DFT results

1. a free-standing (101) film of 6 cation layers cut from tetragonal (P42/nmc) ZrO2, indexed on a 3.6 × 3.6 × 5.2 Å cell, bare, doped with 1 Be for Zr and 1 O vacancy per 45 Å² cell, dopants in the second cation layer: r2SCAN on r2SCAN+rVV10 geometries (remark: the same calculation in r2SCAN+rVV10 missed its lab check; the doped film is only metastable; the doped film is only metastable with the dopants in the middle) Be segregation energy from the middle of the slab, negative values favourable -0.885 eV per Be